## CrLi₄N₃ (C2/m)
DFT (r2SCAN) results
E_f: -0.69 eV/atom

## Fe₃Li₄O₇ (C2/m)
r2SCAN+U results
E_f: -1.79 eV/atom

## CrNa₂O₄Si (P4/nmm)
r2SCAN+U results
E_f: -2.32 eV/atom

## CaFe₃P₃Ti (P4/nmm)
r2SCAN+rVV10 results
E_f: -0.79 eV/atom

## Fe₃Li₂O₈Sb (Cm)
hybrid DFT (HSE06) results
E_f: -1.73 eV/atom

## As₂Ca₂Cd (Cmc2₁)
DFT-PBE results
E_f: -0.94 eV/atom

## Au₄KSn₂ (I-4c2)
DFT (r2SCAN) results
E_f: -0.23 eV/atom

## K₂O₃Th (C2/m)
DFT (r2SCAN) results
E_f: -2.81 eV/atom